{"compound": "W3MoCrN5", "space_group": "P3m1, #156", "system": "Ta dopant on a W site (site 2 of 3), 1 in every 12 substituted", "method": "DFT (LDA)", "density of electronic states g(E) within roughly 0.4 eV on either side of the Fermi level [states/eV per atom]": 0.609}
{"compound": "Hf2PdSi2", "space_group": "C2/m, #12", "system": "As dopant on a Si site (next to 5 Hf, 3 Pd and 1 Si), 1 in every 12 substituted", "method": "r2SCAN+SOC", "density of electronic states g(E) within roughly 0.4 eV on either side of the Fermi level [states/eV per atom]": 0.397}